When the (510) surface of Cu7Au3 (C2/m) is calculated with r2SCAN, the work function Φ is 4.90 eV.

We ran HSE06 on Sr3Ga2O6 (R-3m) and found that its calculated energy gap is 4.43 eV.

We ran RPBE on the (112) surface of tetragonal SnFe6Ge (P4/mmm) (remark: relaxed again to a c axis 13% shorter than its try's) and found that its DFT (RPBE) adsorption energy for O* is -0.497 eV.

We ran r²SCAN+U on orthorhombic CoHF3 (Pnma) and found that its calculated energy gap is 4.10 eV.

When trigonal Ru36B (P-3m1) (no spin) is calculated with r2SCAN, the enthalpy of formation is 0.03 eV per atom.

We ran r²SCAN+rVV10 on hexagonal In2SrP2 (P6_3/mmc) and found that its net magnetization is 0.00 μB per atom.

When rhombohedral Bi3SbTe6 (R3m) is calculated with HSE06, the calculated direct gap Eg^dir is 0.74 eV.

We ran r2SCAN on monoclinic AlCl3 (C2/m) and found that its D_calc is 2.37 g/cm^3, its energy relative to competing phases is -514 meV/atom and its atomisation energy per atom is 3.65 eV per atom. In experiments on it, the density is 2.48 g/cm³ (monoclinic, calculated from crystal structure) and the cohesive energy is 333.6 kcal/mol.

We ran r²SCAN+rVV10 on orthorhombic Sn3Cd3Sm2 (Pmmm) and found that its G is 32 GPa and its modulus of elasticity in tension is 84 GPa.

When La2SnAs (Cmcm) is calculated with r2SCAN, the compression modulus is 62 GPa.

We ran r2SCAN on Ni7Ge (Fm-3m) and found that its volume is 10.8 Å^3/atom.

When rhombohedral GdHBrF (R-3m) is calculated with r²SCAN+rVV10, the volume is 16.9 Å^3/atom.

We ran RPBE on the (001) surface of orthorhombic MnRb2O4 (Pnma) (remark: relaxed again to a c axis 6% longer than its try's) and found that its DFT (RPBE) adsorption energy for H* is -0.55 eV.

When cubic Ti7InN8 (Fm-3m) is calculated with r2SCAN, the net magnetization is 0.00 μB per atom.

When the (001) surface of Ruddlesden-Popper ZrBa2O4 (I4/mmm) is calculated with r2SCAN, the ionization potential (IP) is 3.91 eV.

When tetragonal Ir2Nb2Ca (I4/mmm) is calculated with r²SCAN+rVV10, the G is 55 GPa and the modulus of elasticity in tension is 148 GPa.

We ran PBEsol on the (14-50) surface of rhombohedral Bi6SbO12 (R-3) and found that its γ_surf is 0.44 J/m2.

We ran r2SCAN on sanbornite (BaSi2O5) and found that its hole polaron hopping barrier is 0.31 eV.

When the (110) surface of cubic PtCo7 (Fm-3m) is calculated with r2SCAN, the γ_surf is 2.39 J/m2.

We ran HSE06 on monoclinic RuInSr2O6 (C2/m) and found that its calculated energy gap is 2.59 eV.

When the (011) surface of orthorhombic Ga6Mn2Sc3 (Pnma) is calculated with r2SCAN, the γ_surf is 1.36 J/m2.

We ran r2SCAN on Bi31NiO32Se16 (P4mm) and found that its enthalpy of formation is -1.03 eV per atom.

When the (310) surface of tetragonal Zr4MgO4N (I4/m) is calculated with r2SCAN, the γ_surf is 1.30 J/m2.

We ran DD-r²SCANH on trigonal AlSiCN (P3m1) and found that its calculated energy gap is 5.06 eV.